Calculated properties

| formula | space group | case | functional | remark | result |
|---|---|---|---|---|---|
| equilibrium [La(H2O)9]³⁺ + C10H12N2O8⁴⁻ ⇌ [La(C10H12N2O8)(H2O)3]⁻ + 6 H2O in aqueous solution | - | ligand, in any protonation state: ethylenediaminetetraacetate | ωB97M-V/SMD//B3LYP-D4 with no outer waters | this method missed its lab check; the method's mean absolute error on like measurements is 9.3 log units | log10 of the binding constant at 25 °C 36.9; standard Gibbs energy of reaction at 25 °C -210.6 kJ/mol |
| amorphous mixed oxide of indium, gallium and zinc in the atomic proportions 2:3:1 | - | O atom (bonded to 2 Ga and 2 Zn at 1.85 to 2.19 Å), defect-free quenched configuration #4 | r2SCAN with semicore states | such values missed their lab check; a learned potential made the glass | quadrupole coupling C_Q of ¹⁷O -2.09 MHz |
| indium zinc oxide (amorphous, 1 In per 3 Zn) | - | O atom (bonded to 1 In and 3 Zn; 2.96 Å from the defect) at an O vacancy with one H 3.9 Å away (charge -1; as H on metal; the missing O was bonded to 1 In and 3 Zn; the metals nearest to the vacant site are Zn at 1.5 Å, Zn at 1.7 Å, Zn at 1.8 Å, Zn at 2.6 Å and Zn at 2.9 Å) | LAK on r2SCAN geometries | such values missed their lab check; a learned potential made the glass; metals trap two of the electrons, and in HSE06 such forms are almost never as stable as charge +1; the sign means little, as η is near 1 | quadrupole coupling C_Q of ¹⁷O -1.38 MHz |
| Si (silicon) | Fd-3m, #227 | substitutional Ta on the Si site at the 30° Shockley partial dislocation, Burgers vector 1/6⟨112⟩, line along ⟨110⟩, glide plane (111), core structure: glide set, with its core atoms paired along the line, one defect per 15.4 Å of line | HSE06 on r2SCAN geometries | the same calculation in r2SCAN missed its lab check | binding energy to the dislocation (positive if they attract, Fermi level at mid-gap, charge +1 at the core and 0 in the bulk) 1.27 eV; binding energy to the dislocation (positive if they attract, charge +1) 1.48 eV; binding energy to the dislocation (positive if they attract, charge 0) 1.19 eV |
| the fourth transition state in the aqueous cleavage of the Si-N bond of Si(OSiH3)2(NH2)-NHSiH3 (a cluster model of silicon oxynitride) by HF2⁻ with NH4⁺ | - | 3 further explicit waters, etchant at 1 mol/L, its parts already together, associative path; at this point: Si-N breaks | ωB97M-V/SMD//B3LYP-D4 | - | Si-N Wiberg bond order (bond to the leaving group) 0.06; intrinsic atomic orbital charge on the central Si 1.93 e; intrinsic atomic orbital charge on the leaving N -1.00 e |
| adsorbate-free Pt(111) | - | As atom (bonded to 3 H, and to Pt of the surface) of intact adsorbed AsH3, surface concentration Γ = 0.94 nm⁻² | r2SCAN ΔSCF on r2SCAN+rVV10 geometries | not checked against measurements; at best metastable, as a reacted form is lower | core-level As 3d5/2 binding-energy shift (relative to As bonded to 3 H in gaseous AsH3, after adding the adsorbate-free surface's work function) -0.54 eV; initial-state part of the As 3d5/2 shift (relative to As bonded to 3 H in gaseous AsH3, after adding the adsorbate-free surface's work function) 2.79 eV; final-state (screening) part of the As 3d5/2 shift (relative to As bonded to 3 H in gaseous AsH3, after adding the adsorbate-free surface's work function) -3.33 eV |
| elementary step CH3C(CH2)N* → CH3CN* + CH2* over the Si termination of CoSi2(111) in the presence of preadsorbed cobalt (2.7 atoms/nm²) | - | in-plane cell area 1.12 nm² | RPBE//rev-vdW-DF2 | not checked against measurements | reaction energy (each species adsorbed separately) 0.59 eV |
| Ru(10-10) with a terrace Cl density of 1.1 per nm² | - | etch step *RuO3 + *Cl → RuO3Cl(g) (the Ru is an adatom, and takes Cl from the terrace), surface area of 0.92 nm² per cell | r2SCAN+rVV10 | not checked against measurements; r2SCAN+rVV10's magnetism here may be an artefact; the open-shell product is less sure | reaction energy (to the separated products) 8.29 eV |
| Mn diffusion along the Σ5(310)[001] STGB in fcc Ir | - | - | DFT-r2SCAN | this method missed its lab check | energy of the substitutional Mn above the most stable state of Mn there 0.00 eV; energy of the Mn interstitial or interstitialcy above the most stable state of Mn there 1.12 eV |
| reaction of the NH2O⁻ anion with GeH(OH)2–SiH3 (model compound for SiGe) that cleaves the Ge–Si linkage in water | - | extra explicit waters: 3, etchant: 1 M, mechanism: associative | ωB97M-V/SMD//B3LYP-D4 | this method missed its lab check; ωB97M-V's barriers for Ge and SiGe are far above those from measured etch rates | gas-phase electronic part of the Gibbs energy barrier at 25 °C -60.7 kJ/mol; continuum solvation part of the Gibbs energy barrier at 25 °C 81.9 kJ/mol; zero-point part of the Gibbs energy barrier at 25 °C 9.5 kJ/mol; thermal enthalpy part of the Gibbs energy barrier at 25 °C -0.7 kJ/mol; entropic (-TΔS) part of the Gibbs energy barrier at 25 °C 54.4 kJ/mol |
| B-doped Au Σ5 (210)[001] symmetric tilt grain boundary (fcc) | - | A = 0.76 nm² per solute | DFT-r2SCAN | not checked against measurements | free-surface segregation energy from an interstitial site in bulk Au (negative if bound) (solute at its most stable site on either fracture surface) -0.90 eV |
| reaction Ti(N(CH3)2)3(Cp)* → Ti(CH3NCH2)(N(CH3)2)2(Cp)* + H* on Si-terminated C54-TiSi2(111) precovered with 3.3 N(CH3)2 per nm² | - | in-plane cell area 1.82 nm² | r2SCAN+rVV10//rev-vdW-DF2 | the same calculation in rev-vdW-DF2 missed its lab check on clean surfaces' barriers; the surface itself rearranges; it binds differently on the clean surface | energy of the transition state less that on the clean surface, both relative to the gas 1.05 eV |